- RbCs (0 1 0) surface (space group P21/m), 16.8 Å film: PBE E_surf 0.16 J m-2
- HgAg2SiTe4 (1 0 0) surface (space group I-42m), 9.3 Å film: MACE-MPA-0 (machine-learned potential) E_surf 0.34 J m-2
- Si2CGe (space group P3m1), (11-20) surface, 8.6 Å film: PBE (remark: doubtful: the gap is so narrow that the bands may be crossed or inverted) calculated direct band gap 0.147 eV
- Bi2Te3-type In2Te3 (space group R-3m), free-standing 2D crystal, 1 layer: PBE+D3(BJ) E_vac − E_F 5.33 eV
- MoW3 (space group Cmmm): PBE N(E) within ~0.2 eV of E_F 0.497 states/eV per atom, average Fermi velocity 7.335 10⁵ m/s
- PtSnS2Se2 (space group P2/m), free-standing 2D crystal, 2 layers: optB86b-vdW ionization energy 5.77 eV
- B2 ZrRu (space group Pm-3m): LDA calculated energy band gap 0.00 eV
- InSc2GdO6 (space group P-3m1): PBE volume 12.4 A^3/atom
- In6P5As (space group C222), substitutional Ge on the P site (Ge_P) (site 1 of 3), 20% Ge: PBEsol lattice parameter a 5.871 Å, b-axis length 18.07 Å, c 5.927 Å, avg. dopant–NN distance (4 neighbors) 2.597 Å, atomic volume change ΔΩ/Ω_0 1.946 %
- ZnMg3O4 (space group Pm-3m): MACE-MPA-0+D3(BJ) (machine-learned potential) formation enthalpy -2.61 eV atom⁻¹
- SiGe3N4O2 (space group P1): PBEsol m_e* 0.37 m_0
- NiPS3 (space group C2/m), free-standing 2D crystal, 2 layers: PBE+D3(BJ) (remark: not the ground state; doubtful: the smearing may have much effect on the result) net spin moment 0.39 μB/atom